Calculated properties

| Formula | System | Method | on-site force constant of Zr along the softest direction [eV/Å²] | Zr self-force constant in the principal direction of intermediate stiffness [eV/Å²] | Maximum principal value of the onsite force-constant tensor Φii of the zirconium atom [eV/Å²] |
|---|---|---|---|---|---|
| baddeleyite-type HfO2 | zirconium at the hafnium position (Zr_Hf), neutral | DFT (PBEsol) | 22.1 | 24.0 | 24.2 |